Calculated properties

Sr-Zn-In compound Sr4ZnIn2 (space group R-3m, #166) by DFT (r2SCAN) → quadrupole coupling size (In) 6.24 MHz, highest NQR line (In) 1.04 MHz
potassium copper plutonium telluride (K2Cu2PuTe4) (space group C2/m, #12) by r2SCAN+rVV10 → quadrupole coupling size (Cu) 5.95 MHz, highest NQR line (Cu) 3.31 MHz